O vacancy with 2 Al in place of Hf and Zr beside it near the interface of orthorhombic Hf0.5Zr0.5O2(100) on amorphous SiO2, 0.3 Å into the orthorhombic Hf0.5Zr0.5O2 from interface 1; TASK (remark: one site in one model; shallow levels aren't counted); favoured charge state with the Fermi level at the valence band edge of orthorhombic Hf0.5Zr0.5O2: 2 e; stable charge state with the Fermi level at the CBM of orthorhombic Hf0.5Zr0.5O2: -2 e